Computed values

According to r²SCAN, Ti2NbAl2 (space group Cmmm) has a net moment of 0.0 μB per atom.